Calculated properties

Crystal  Symmetry  Theory  Result
InGa3O6  Cm  Boltzmann equation in r2SCAN  ratio of coherence conductivity κc to total lattice thermal conductivity κL at 300 K (BTE with the r2SCAN functional) 10.00 %; lattice thermal conductivity anisotropy ratio κ_max/κ_min at 300 K (BTE, r2SCAN) 2.62; smallest principal value of the lattice thermal conductivity tensor at 300 K from the Boltzmann transport equation with r²SCAN 2.21 W m⁻¹ K⁻¹; mean fractional phonon linewidth at T = 300 K from r²SCAN Boltzmann transport calculations 2.80 %; directionally averaged lattice thermal conductivity κL at 300 K from the r2SCAN phonon BTE 3.95 W m⁻¹ K⁻¹; r2SCAN orientationally averaged lattice thermal conductivity κ_lat for 20 nm grains at 300 K 2.34 W m⁻¹ K⁻¹
Ba8In8O19  Cm  Boltzmann equation in r2SCAN  ratio of coherence conductivity κc to total lattice thermal conductivity κL at 300 K (BTE with the r2SCAN functional) 25.76 %; lattice thermal conductivity anisotropy ratio κ_max/κ_min at 300 K (BTE, r2SCAN) 1.28; smallest principal value of the lattice thermal conductivity tensor at 300 K from the Boltzmann transport equation with r²SCAN 1.69 W m⁻¹ K⁻¹; mean fractional phonon linewidth at T = 300 K from r²SCAN Boltzmann transport calculations 4.06 %; average κL (r2SCAN, 300 K) 1.9 W m⁻¹ K⁻¹
CuCd2GaTe4  I-42m  Boltzmann equation in r2SCAN  ratio of coherence conductivity κc to total lattice thermal conductivity κL at 300 K (BTE with the r2SCAN functional) 2.24 %; lattice thermal conductivity anisotropy ratio κ_max/κ_min at 300 K (BTE, r2SCAN) 1.10; smallest principal value of the lattice thermal conductivity tensor at 300 K from the Boltzmann transport equation with r²SCAN 4.11 W m⁻¹ K⁻¹; mean fractional phonon linewidth at T = 300 K from r²SCAN Boltzmann transport calculations 1.74 %; directionally averaged lattice thermal conductivity κL at 300 K from the r2SCAN phonon BTE 4.38 W m⁻¹ K⁻¹
SrInON  Pca2_1  Boltzmann equation in r2SCAN  ratio of coherence conductivity κc to total lattice thermal conductivity κL at 300 K (BTE with the r2SCAN functional) 5.27 %; lattice thermal conductivity anisotropy ratio κ_max/κ_min at 300 K (BTE, r2SCAN) 1.98; smallest principal value of the lattice thermal conductivity tensor at 300 K from the Boltzmann transport equation with r²SCAN 4.51 W m⁻¹ K⁻¹; mean fractional phonon linewidth at T = 300 K from r²SCAN Boltzmann transport calculations 1.78 %; average κL (r2SCAN, 300 K) 6.44 W m⁻¹ K⁻¹